Computed values

tetragonal Ba2Mn3FeAs4 (P42/mcm) / r²SCAN / volume 22.9 Å³/atom
triclinic Lu4Ni3O9 (P-1) / r²SCAN (remark: the magnetic order is undecided) / net magnetic moment 0.12 μB/atom
tetragonal Al2BiAs (I-42d) / HSE / calculated least direct gap 1.40 eV
monoclinic Bi3InSn2Se8 (C2/m) / HSE / calculated band gap 0.64 eV